DFT results

| compound | system | theory | remark | mean H-Al ICOHP (added H bonded to 2 Al, with at least one of those over 0.6 Å above it) [eV] | mean H-Al bond order ICOBI (added H bonded to 2 Al, with at least one of those over 0.6 Å above it) |
|---|---|---|---|---|---|
| initially bare Al(111), after adsorbing 14.5 H per nm² | 0.83 nm² cell | r²SCAN+rVV10 | a rebuilt layer, which a real surface needn't reach; from a provisional projection | -3.04 | 0.42 |